Simulation summary

DFT (LDA) run on ZrO2 in the polar orthorhombic phase (space group Pca2_1, No. 29) with uncompensated V_O on 3.12% of O sites, no applied stress or strain, modeled with a Zr32O62 cell (remark: not checked against measurements) finished: average clamped static dielectric constant = 24.5, mean optical dielectric constant = 6.09, κ along the long axis a (static, fixed strain) = 21.8, constant-strain static dielectric constant, b-axis component = 26.5, ε33^S (static, polar axis c) = 25.3
DFT-PBEsol run on titanium-doped Hf0.5Zr0.5O2 in the polar Pca2_1 phase, Ti on 6.25% of cation sites, (111) film, +2% biaxial strain, one Hf15Zr15Ti2O64 SQS (remark: not checked against measurements) finished: average clamped static dielectric constant = 29.7, static dielectric constant perpendicular to the film plane at constant strain = 27.8, mean optical dielectric constant = 5.43, κ along the long axis a (static, fixed strain) = 24.6, constant-strain static dielectric constant, b-axis component = 32.5, ε33^S (static, polar axis c) = 32.0
r2SCAN+rVV10 with PBEsol's Born charges and ε∞ run on perovskite (SrTiO3)_8 cell with Y occupying 2 of the Sr positions and 1 more left vacant, lowest arrangement found, stress-free, space group Pmm2, pseudocubic axes a ≤ b ≤ c, single domain at 0 K and fixed strain (remark: this method missed its lab check; the cell is polar, so this may be a frozen ferroelectric's response; omits the quantum motion that keeps real SrTiO3 non-polar) finished: Tr(ε_static)/3 = 60.0, static dielectric tensor component εaa = 76.2, static permittivity εb = 80.1, static εr along c = 23.6
r2SCAN+rVV10 run on P21/c ZrO2 with 3.12% of the cations replaced by Ti, stress-free, Zr31TiO64 SQS supercell, one configuration finished: average clamped static dielectric constant = 20.5, lowest eigenvalue of the clamped static dielectric tensor = 16.4, intermediate principal component of the static permittivity tensor (clamped) = 21.6, highest principal static k value at fixed strain = 23.5